Simulation summary

[ωB97M-V//ωB97X-D3(BJ)] gaseous IrF3⁺, doublet, cation of: iridium trifluoride (remark: a ground state's spin is unsure): E_elec(S = 3/2) − E_elec(S = 1/2) = 0.02 eV
[harmonic transition-state theory on optB88-vdW//rev-vdW-DF2] CH2CCHC* → CHCCHC* + H* on Ru(10-15) (remark: the same calculation in rev-vdW-DF2 missed its lab check on barriers): base-10 logarithm of the forward reaction rate constant in s⁻¹ at 200 °C = 4.8, base-10 logarithm of the forward reaction rate constant in s⁻¹ at 300 °C = 6.3, base-10 logarithm of the forward reaction rate constant in s⁻¹ at 400 °C = 7.4, log10 of the backward rate constant in site⁻¹ s⁻¹ at 300 °C and unit coverages = 5.5
[transition-state theory on optB88-vdW//r2SCAN+rVV10] amorphous Al2O3 with 7.2 OH per nm², MoOCl4 adsorbed on a full inhibitor layer of acetic acid (bound by AcOH + OH* → C2H3O2* + H2O; 5.4 per nm²), less one molecule per cell,, 1.11 nm² cell (remark: not checked against measurements; one patch of a glass that a learned potential made; the reference layer relaxed to a lower form; the slab has a lower form; with estimated vibrations): molecular desorption activation energy from the local Arrhenius slope at 400 °C = 0.99 eV, base-10 logarithm of the rate constant for desorption of the intact molecule in s⁻¹ at 250 °C = 7.1, base-10 logarithm of the rate constant for desorption of the intact molecule in s⁻¹ at 400 °C = 9.3, base-10 logarithm of the rate constant for desorption of the intact molecule in s⁻¹ at 550 °C = 10.6
[rev-vdW-DF2] Cu substituting for one Si atom at a depth of 0.4 Å in Si-terminated TaSi2(10-12): Cu height above the topmost atoms of the clean surface = -0.33 angstrom, off-center displacement of Cu = 0.14 angstrom, nearest-neighbor Cu–Si distance = 2.49 angstrom, nearest-neighbor Cu–Ta distance = 2.67 angstrom, net charge on copper (Bader partitioning) = -0.29 e, maximum relaxation distance of any host atom = 0.07 angstrom
[HISS] 4H-silicon carbide, carbon-site oxygen, on the quasi-cubic site of C, net spin 1 μB at charge +1 and 0 μB at charge 0, in a metastable form at charge +1 (remark: such values missed their lab check): Eem for electron capture at q = +1 (vertical, if radiative) = 0.41 eV, vertical optical transition energy for electron ionization at q = 0 = 2.67 eV, vertical emission energy for radiative hole capture at charge state 0 = 1.01 eV, E_abs for hole photoemission to the valence band from q = +1 (vertical) = 3.27 eV
[detailed balance with unit sticking on RPBE//rev-vdW-DF2] Hf/N-terminated HfN(100) with adsorbed HfCl4 (remark: the same calculation in rev-vdW-DF2 missed its lab check on binding energies; the program warned about an electronic state): desorption rate constant at 200 °C, log10(k/s⁻¹) = -8.4, desorption rate constant at 300 °C, log10(k/s⁻¹) = -3.9, desorption rate constant at 400 °C, log10(k/s⁻¹) = -0.7
[r2SCAN-D4//ωB97X-D3(BJ)] gas-phase ion-pair formation e⁻ + RhCp(C2H4)2 → RhCp(C2H4)⁻ + C2H4⁺ + e⁻ (remark: not checked against measurements): thermochemical threshold at 0 K = 10.94 eV
[ωB97M-V//PBE0-D3(BJ)] gas-phase reaction MoO2Cl2 + H2 → MoO2HCl + HCl (remark: not checked against measurements): Δ‡H (one step, 298 K, from separated reactants) = 146.7 kJ mol⁻¹, one-step free-energy barrier at T = 298 K and p = 1 bar, measured from the isolated reactants = 179 kJ mol⁻¹, one-step free-energy barrier at T = 500 K and p = 1 bar, measured from the isolated reactants = 202 kJ mol⁻¹, one-step free-energy barrier at T = 700 K and p = 1 bar, measured from the isolated reactants = 227 kJ mol⁻¹